Calculated properties

| compound | space group | case | theory | remark | unit-cell edge length a [Å] | calculated density [g cm⁻³] | average distance from each atom to its closest neighbor [Å] | average transverse strain [%] |
|---|---|---|---|---|---|---|---|---|
| tetragonal Fe₂Pt₃Ni₃ | P4mm, No. 99 | under uniaxial strain of +2% in the [001] direction | DFT (PBEsol) | doubtful | 3.691 | 14.50 | 2.522 | -1.316 |